| Formula | Space group | observed | Method | Formation energy per atom [eV per atom] |
|---|---|---|---|---|
| Y3N2F3 | R-3m, #166 | - | r2SCAN meta-GGA | -3.06 |
| Tl2S | P63/mmc, #194 | Tl2S (R-3): formation enthalpy = -97.1 kJ/mol (298 K) | r²SCAN+rVV10 | -0.40 |
| CsNaSr6Nb16O32 | Pm | - | r²SCANh | -2.81 |
| W4SbAs2Se8 | P-1, #2 | - | r²SCAN+D4 | -0.48 |
| Ti2BiN | Pmmn, #59 | - | r2SCAN meta-GGA | -1.09 |
| K2CaSi4O10 | P-1, #2 | - | r²SCAN+rVV10 | -3.00 |
| BiSc3(BO3)4 | R32, #155 | - | r2SCAN meta-GGA | -2.95 |
| LiMg4AlV4O10 | C2/m, #12 | - | r²SCAN+U | -2.66 |
| Ba4La8Zn3SnO20 | P2 | - | r²SCAN+U | -3.09 |
| Zr2GeTe2 | P-3c1, #165 | - | r²SCAN+D4 | -0.97 |
| V15RhB16 | Pmm2, #25 | - | r2SCAN meta-GGA | -0.86 |
| Mn8AlSi15O40 | P1, #1 | - | r²SCAN+U | -2.79 |
| GaSn4Bi | P-3m1, #164 | - | r2SCAN meta-GGA | 0.01 |
| FeIr2Zn | P-6m2, #187 | - | r2SCAN meta-GGA | -0.16 |
| Cu2BeGeS4 | I-4, #82 | - | r2SCAN meta-GGA | -0.62 |
| Ti4Al2Sb | P4/nmm, #129 | - | r2SCAN meta-GGA | -0.49 |
| YCuH4 | P4/nbm | - | r2SCAN meta-GGA | -0.32 |
| Mg10ZnO10(OH)F | R3m, #160 | - | r²SCAN+rVV10 | -2.85 |
| TiNb3Se6 | P6322, #182 | - | r²SCAN+rVV10 | -1.18 |
| Li3TaO4 | I-43m, #217 | - | r2SCAN meta-GGA | -2.72 |
| TbCu4Cd | F-43m | - | r2SCAN meta-GGA | -0.26 |
| double perovskite La2CuRhO6 | - | - | r²SCANh | -2.34 |
| CsBa6Ru2Ir3O18 | C2/m | - | r²SCAN+rVV10 | -1.97 |
| Zn8Al7GeSiP7S8 | Cm | - | r²SCANh | -0.80 |